Simulation summary

Compound	Case	Functional	Remark	σ_peak (O K-edge absorption, 1st of 2 peaks) [Mb]	O K-edge XAS intensity at the top of peak 2 of 2 (as a cross section) [Mb]
glassy InGaZnO4	O atom (neighbours Ga at 1.91 Å (which has 5 O), Zn at 2.01 Å (5 O), In at 2.08 Å (4 O); 2.61 Å from the defect) at an O vacancy (charge 0; the missing O was bonded to 2 In, 1 Ga and 1 Zn; nearest metals In at 1.8 Å, Zn at 1.9 Å, Ga at 2.2 Å, In at 2.7 Å and Zn at 3.2 Å), 1 eV broadening, energy scale calibrated to ZnO's measured peak	r2SCAN with a full core hole	not checked against measurements; a learned potential made the glass	1.03	0.63